crystal & space group & system & method & remark & result \\
\hline
cubic HfFeSe & F$\bar{4}$3m, No. 216 & +2.4% axial strain along [111] at fixed cross-section & DFT (PBE) & - & total DOS at the Fermi energy 0.186 states/eV per atom; mean magnitude of the group velocity on the Fermi surface 2.161 10⁵ m/s; E$_{strained}$ − E$_{unstrained}$ 6.641 meV atom⁻¹; σ$_{uniaxial}$ (tensile > 0) 4.891 GPa \\
hexagonal ordered Ta$_{0.5}$Nb$_{0.5}$C & P$\bar{6}$m2, No. 187 & under biaxial strain of +2.25% in the (10$\bar{1}$0) plane & DFT (r2SCAN) & - & total DOS at the Fermi energy 0.797 states/eV per atom; mean magnitude of the group velocity on the Fermi surface 3.698 10⁵ m/s \\
orthorhombic Tl$_2$TaNbS$_5$O & Pmmm, No. 47 & at 2 GPa & SCAN & doubtful & total DOS at the Fermi energy 0.173 states/eV per atom \\
AlBSb2 & P3m1 & - & DFT (r2SCAN) & - & total DOS at the Fermi energy 0.033 states/eV per atom \\
MoReS2Se2 & P3m1 & - & DFT (PBEsol) & - & total DOS at the Fermi energy 0.507 states/eV per atom \\
tetragonal Co$_2$ZrPt$_2$ & I4/mmm, No. 139 & - & DFT (PBE) & - & total DOS at the Fermi energy 0.778 states/eV per atom; near-E$_F$ spin polarization -42.40 %; maximum local spin moment 1.651 μ_B \\
rock-salt ScSb & Fm-3m & on the lattice of ScBi & r²SCAN+SOC & - & total DOS at the Fermi energy 0.139 states/eV per atom \\
WVSe4 & Cmmm & - & DFT (PBE) & - & total DOS at the Fermi energy 0.904 states/eV per atom; near-E$_F$ spin polarization 15.50 % \\
hexagonal ZrC & P6$_3$/mmc, No. 194 & at 15 GPa & r²SCAN+rVV10+SOC & - & total DOS at the Fermi energy 0.137 states/eV per atom \\
MnFeBr$_4$ & - & sheet, +2% in-plane uniaxial strain perpendicular to the shortest lattice vector & DFT (PBEsol) & - & total DOS at the Fermi energy 0.874 states/eV per atom; near-E$_F$ spin polarization -100 %; maximum local spin moment 4.348 μ_B; E$_{strained}$ − E$_{unstrained}$ 1.584 meV atom⁻¹; σ$_{2D}$ (uniaxial, tensile positive) 0.631 N/m \\
tetragonal RuNiGa$_2$ & P4/mmm, No. 123 & - & DFT (PBEsol) & - & total DOS at the Fermi energy 0.348 states/eV per atom; mean magnitude of the group velocity on the Fermi surface 5.475 10⁵ m/s \\
tetragonal In$_2$SbBi & P4mm, No. 99 & at 6 GPa & revPBE & - & total DOS at the Fermi energy 0.381 states/eV per atom \\